compound; symmetry; system; theory; maximum magnetic moment per atomic site [μB]; lowest signed atom-resolved magnetic moment (positive along the largest moment) [μB]; signed sum of atomic magnetic moments in the 7-atom cell [μB]
Ni; Fm-3m; free-standing 0.61 nm diameter [110] nanowire, 7 atoms per repeat; r2SCAN on rescaled PBEsol geometries; 0.90; 0.83; 6.13